{"formula": "HfVS2Se2", "case": "neutral Hf vacancy in a sheet, 36-atom cell", "xc": "DFT (PBEsol)", "density of states within about 0.4 eV of the Fermi level [states/eV per atom]": 0.392, "spin polarisation near the Fermi level [%]": 4.27, "net spin moment of the cell [μB]": 0.254, "largest spin moment on one atom [μB]": 0.226}
{"formula": "CsFeF₄", "sg": "Pbcm, #57", "case": "Co dopant on a Fe site, with 25% cobalt", "xc": "DFT (PBEsol)", "remark": "not the ground state; doubtful: the moment doesn't fit the electron count, so bands are partly filled on this k-mesh", "net spin moment of the cell [μB]": 18.65, "largest spin moment on one atom [μB]": 3.968}